formula	space group	case	method	remark	result
orthorhombic Cu₂InSn	No. 26	-	PBEsol	-	electronic DOS in a window of about ±0.4 eV centered on the Fermi energy 0.337 states/eV per atom
hexagonal TiIrGe	No. 194	Zr_Ti defect, 1/12 substitution	HSE06	-	electronic DOS in a window of about ±0.4 eV centered on the Fermi energy 0.449 states/eV per atom
rhombohedral LaNiO₃	-	vanadium atom occupying a Ni lattice site, 1/8 substitution	r2SCAN+rVV10	doubtful	electronic DOS in a window of about ±0.4 eV centered on the Fermi energy 0.111 states/eV per atom
Sc3AsTe3	P21/m	-	HSE06	-	electronic DOS in a window of about ±0.4 eV centered on the Fermi energy 0.097 states/eV per atom
tetragonal Ti₂Al₃	No. 83	-	PBEsol	-	electronic DOS in a window of about ±0.4 eV centered on the Fermi energy 0.620 states/eV per atom
monoclinic La₆NO₅	No. 12	-	r2SCAN	-	electronic DOS in a window of about ±0.4 eV centered on the Fermi energy 0.426 states/eV per atom
trigonal Sr₆Ru₃O₁₄	No. 143	-	r2SCAN+D3(BJ)	not the ground state	electronic DOS in a window of about ±0.4 eV centered on the Fermi energy 0.234 states/eV per atom; spin polarisation in the vicinity of the Fermi level -96.79 %; largest local spin magnetic moment μ_spin 1.736 μB
A15 V3Ir	Pm-3n	Ge substituting for Ir, 1 in 8	r2SCAN	-	electronic DOS in a window of about ±0.4 eV centered on the Fermi energy 0.773 states/eV per atom
tetragonal Ca₄PdAg	No. 123	neutral Ag_Pd defect, cell size N_atoms = 24	rev-vdW-DF2	-	electronic DOS in a window of about ±0.4 eV centered on the Fermi energy 0.654 states/eV per atom
rhombohedral Ta₂RhC	No. 166	Mo_Ta defect, 1/14 substitution	r2SCAN+SOC	-	electronic DOS in a window of about ±0.4 eV centered on the Fermi energy 0.512 states/eV per atom
LaNiRhSn2	P4/nmm	neutral Ni vacancy, 30-atom cell	r2SCAN	-	electronic DOS in a window of about ±0.4 eV centered on the Fermi energy 0.547 states/eV per atom
MgFeCr4O8	Imm2	neutral Cr vacancy (site 1 of 2), 28-atom cell	PBEsol	-	electronic DOS in a window of about ±0.4 eV centered on the Fermi energy 0.394 states/eV per atom; spin polarisation in the vicinity of the Fermi level -15.74 %; total spin magnetic moment of the cell 6.896 μB; largest local spin magnetic moment μ_spin 3.439 μB
rhombohedral Ti₄W₄C₅	No. 160	P_C defect (site 2 of 3), 1/10 substitution	r2SCAN	-	electronic DOS in a window of about ±0.4 eV centered on the Fermi energy 0.446 states/eV per atom
Ba4PtP	C2/c	-	vdW-DF3-opt2	-	electronic DOS in a window of about ±0.4 eV centered on the Fermi energy 0.859 states/eV per atom
Sn2GeTe4	P-1	Al substituting for Sn, 1 in 10	HSE06	-	electronic DOS in a window of about ±0.4 eV centered on the Fermi energy 0.297 states/eV per atom
tetragonal TiCu₂Sb	No. 123	As_Sb defect, 1/8 substitution	vdW-DF3-opt1	-	electronic DOS in a window of about ±0.4 eV centered on the Fermi energy 0.489 states/eV per atom